[r²SCAN+rVV10] Na2Li2SSe (P4mm): average volume per atom = 18 Å³ per atom
[HSE06] TiTaCuC (titanium tantalum copper carbide) (R3m, rhombohedral) (remark: doubtful: it includes the strain energy of another functional's geometry): formation energy from the elements = -0.4 eV per atom
[LDA] MgSnAsP (I2_12_12_1, orthorhombic): average volume per atom = 25 Å³ per atom
[HSE06] PbSnSSe (R-3m) (remark: doubtful: the gap is so narrow that the bands may be inverted): average electron effective mass = 0.10 m0